| formula | symmetry | system | theory | remark | result |
|---|---|---|---|---|---|
| MoBr2* dissociation into MoBr* and Br* on the Si-terminated (112) surface of tetragonal MoSi2 with 12.1 preadsorbed O atoms per nm² | - | periodic surface cell of 1.24 square nanometres | harmonic transition-state theory on RPBE//rev-vdW-DF2 | the surface itself rearranges; a bond is so stretched that an adsorbate may be little more than its pieces; the layer has a lower arrangement that the search missed; the saddle has no imaginary mode on a rigid slab; may include a further rebuilding of the surface | log10(kf/s⁻¹) at 200 °C 2.9; log10(kf/s⁻¹) at 300 °C 4.6; log10(kf/s⁻¹) at 400 °C 5.7 |
| 4H-SiC | P63mc | F on C's site next to a vacancy of Si, on the hexagonal site of C and the quasi-cubic site of Si, net spin 1 μB at charge 0 and 0 μB at charge -1 | HSE06 | such values missed their lab check | reorganization energy in charge state 0, from the optimized geometry of charge state -1 0.35 eV; Huang–Rhys factor in charge state 0, starting from the geometry of charge state -1 4.8; effective mode energy in charge state 0, one-dimensional 0/-1 configuration coordinate 64 meV; reorganization energy in charge state -1, from the optimized geometry of charge state 0 0.39 eV; Huang–Rhys factor in charge state -1, starting from the geometry of charge state 0 5.1; effective mode energy in charge state -1, one-dimensional 0/-1 configuration coordinate 70 meV |
| zinc-blende AlAs | F-43m | interstitial Ru, in the growth that favours it most, with chemical potentials relative to the elements of -0.6 eV for Ru | r2SCAN with HSE06 band edges | a lower state may be missing; not checked against measurements | formation energy at the VBM for charge state +2 1.21 eV; formation energy at the VBM for charge state +1 1.81 eV; formation energy at the VBM for charge state 0 2.85 eV; formation energy at the VBM for charge state -1 5.18 eV; formation energy at the VBM for charge state -2 7.08 eV; midgap formation energy 2.85 eV |
| gas-phase reaction SiCl3(CH2CH2CH3) + SiH(NH2)3 → SiHCl2(CH2CH2CH3) + SiCl(NH2)3 | - | second reactant: a molecular model of a hydride on nitride; surface modeled: silicon nitride | transition-state theory with Eckart tunneling on ωB97M-V//ωB97X-D3(BJ) | not checked against measurements | log₁₀[k∞(100 °C)/(cm³ molec⁻¹ s⁻¹)] -33.8; log₁₀[k∞(200 °C)/(cm³ molec⁻¹ s⁻¹)] -30.1; log₁₀[k∞(300 °C)/(cm³ molec⁻¹ s⁻¹)] -27.6; log₁₀[k∞(400 °C)/(cm³ molec⁻¹ s⁻¹)] -25.8 |
| amorphous silicon nitride with 20 at.% incorporated H (SiN:H, simulated as Si44N62H26) | - | one H2 molecule, permeation bottleneck of one glass cell, within a ring comprising 6 silicon and 6 nitrogen atoms, nearest atom of the undisturbed matrix 1.23 Å from the centre, shortest contact 1.65 Å, H to H | r2SCAN+rVV10 | the glass is a bond-switching model | hopping distance for the barrier crossing 3.8 Å; greatest start-to-end displacement of an atom of the glass matrix in the activated hop 0.3 Å; Em of that single hop from its higher-energy site (coarser settings) 0.59 eV; activation energy for that single hop out of the deeper well (coarser computational settings) 1.62 eV |
| gaseous Hdmamp⁺ | - | doublet, cation of: 1-dimethylamino-2-methyl-2-propanol | ωB97X-D3(BJ) | - | lowest sum of Hirshfeld atomic charges over one CH3 group 0.06 e; most positive CH3 group charge (Hirshfeld) 0.27 e; Hirshfeld charge q(N) 0.10 e; net charge on the CH2 group from Hirshfeld population analysis 0.18 e; Hirshfeld partial charge on the carbon bearing no hydrogen 0.07 e; net charge on the OH group from Hirshfeld population analysis -0.02 e |
| ion-pair production in the gas phase (e + GaBr3 → GaBr2⁺ + Br⁻ + e) | - | - | r2SCAN-D4//ωB97X-D3(BJ) | not checked against measurements | thermodynamic threshold energy at 0 K 8.09 eV |
| germanium (100) surface in the 2×1 reconstruction with one hydrogen atom at each end of every dimer | - | etch step (*Ge)2(*GeH)GeH + MeOH(g) → (*Ge)2(*GeH)Ge(OCH3) + H2(g) (MeOH replacing H), lateral cell size: 1.28 nm² | HSE06-D3(BJ)//r2SCAN+rVV10 with a CCSD(T) cluster correction | not checked against measurements | ΔE_ads prior to reaction (< 0 when bound) -0.29 eV; ΔE_rxn with reactants and products at infinite separation -0.14 eV; E(adsorbed products) − E(separated reactants) -0.21 eV; E_des of the gaseous product 0.08 eV |
| chlorine at the Σ3 (111)[1-10] symmetric tilt grain boundary in fcc copper | - | area per solute atom of 0.66 nm² | PBEsol | the same calculation in r2SCAN missed its lab check | lowest segregation energy, referenced to a substitutional site in bulk Cu (negative values favour segregation) 0.00 eV |
| otherwise H-covered Si(001)-2×1, with one Ge atom in the nearest like top site that isn't bonded to the site | - | reaction SiH2Cl2(g) → SiH2Cl* + Cl* (dissociative adsorption) at the two atoms of one dimer (bare Si and bare Si), 2.36 nm² cell | r2SCAN+rVV10 | this method missed its lab check on barriers | activation energy from the adsorbed state 0.05 eV; energy of the transition state above the separated reactants -0.34 eV; barrier for the reverse reaction 1.99 eV; overall reaction barrier, maximum energy rise from any state to a subsequent state 0.05 eV |
| CuAu-ordered GaAlAs2 | P-4m2 | Pb on Ga's site, an ordered alloy, in the growth that favours it most, with chemical potentials relative to the elements of -0.18 eV for Pb and -0.9 eV for Ga | r2SCAN with HSE06 band edges | not checked against measurements | formation energy at the VBM for charge state +1 0.03 eV; formation energy at the VBM for charge state 0 1.29 eV; formation energy at the VBM for charge state -1 2.93 eV; midgap formation energy 0.95 eV |
| Si at the coincidence interface of Cu(111) with Ti-terminated TiN(111) | - | substituting on the most open Cu site, one solute atom per 0.66 nm², matched at 4:3 surface cells, rotated by 30°, TiN strained by -2.4% and -2.4% | r²SCAN | not checked against measurements; an idealized interface, with no sites tried inside the TiN | solute segregation energy, referenced to a substitutional site in bulk Cu (negative values favour segregation) -0.35 eV |
| iPr-dad adsorbed on Si-terminated CoSi2(111) | - | iPr-dad: 1,4-diisopropyl-1,4-diazabutadiene | detailed balance with unit sticking on r2SCAN+rVV10//rev-vdW-DF2 | the same calculation in rev-vdW-DF2 missed its lab check on binding energies | log₁₀ of the desorption rate coefficient in s⁻¹ at 200 °C -11.1; log₁₀ of the desorption rate coefficient in s⁻¹ at 300 °C -5.6; log₁₀ of the desorption rate coefficient in s⁻¹ at 400 °C -1.8 |
| GeH(GeH3)2-H + H2O2 reaction (Ge–H oxidation, aqueous, Ge cluster model) | - | extra explicit H2O: 3, etchant: 1 mol/L, mechanism: one-step oxidation | r2SCAN-D4/SMD//B3LYP-D4 | this method missed its lab check | Gibbs free energy of the reactant complex relative to the separated reactants at 25 °C 27.9 kJ/mol; GTS − ΣG(isolated reactants) (25 °C, Ge-O and H-O formed, Ge-H and O-O cleaved, 4 H transferred) 85.6 kJ/mol; G_rel of the product complex (25 °C, reference: infinitely separated reactants) -336.5 kJ/mol |
| isolated W adatom on the bare GaAs(110) surface | - | adsorbate–surface reactions permitted | PBEsol | the same calculation in r2SCAN+rVV10 missed its lab check; it reacts with the surface, and a lower structure may well be missing | adatom binding energy Eb, free-atom reference (positive = bound) 4.95 eV |
| acetone adsorbed on Si(100)-(2×1), with one Cl on each dimer atom | - | molecular adsorption, coverage 0.85 nm⁻² | r2SCAN+rVV10 | at best metastable, as a reacted form is lower in r2SCAN+rVV10 | net Bader charge of the adsorbate 0.00 e; change in vacuum level on adsorption -0.28 eV |